one Ni atom filling a single Mo vacancy 0.6 Å beneath the Si-terminated (110) facet of Mo3Si by rev-vdW-DF2 -> height of Ni above the clean surface's top atoms -0.72 Å, displacement of Ni from the lattice site 0.32 Å, distance from Ni to the nearest Si 2.51 Å, distance from Ni to the nearest Mo 2.60 Å, Bader charge of Ni -0.16 e, largest displacement of a host atom 0.08 Å
substitutional Ni on one Si site 3.0 Å below the Si-terminated NiSi2(111) surface by rev-vdW-DF2 -> height of Ni above the clean surface's top atoms -3.04 Å, displacement of Ni from the lattice site 0.01 Å, distance from Ni to the nearest Ni 2.48 Å, distance from Ni to the nearest Si 2.57 Å, Bader charge of Ni -0.09 e, largest displacement of a host atom 0.21 Å
Ni_Mo in MoSi2(112) (tetragonal, Si-terminated, site depth 3.1 Å) by rev-vdW-DF2 -> height of Ni above the clean surface's top atoms -3.34 Å, displacement of Ni from the lattice site 0.29 Å, distance from Ni to the nearest Si 2.38 Å, Bader charge of Ni -0.34 e, largest displacement of a host atom 0.40 Å
Ni substituting for one Si atom at a depth of 4.4 Å in Si-terminated C54 TiSi2(111), a < b < c setting by rev-vdW-DF2 (remark: the clean surface is partly reconstructed) -> height of Ni above the clean surface's top atoms -4.27 Å, displacement of Ni from the lattice site 0.15 Å, distance from Ni to the nearest Si 2.30 Å, distance from Ni to the nearest Ti 2.55 Å, Bader charge of Ni -0.63 e, largest displacement of a host atom 0.27 Å